Simulation summary

* dissociation of adsorbed NH2N into adsorbed NH2 and N on Hf/N-terminated HfN(100): r2SCAN+rVV10//rev-vdW-DF2 (remark: the same calculation in rev-vdW-DF2 missed its lab check; the program warned about an electronic state) activation barrier relative to the adsorbed reactant 0.79 eV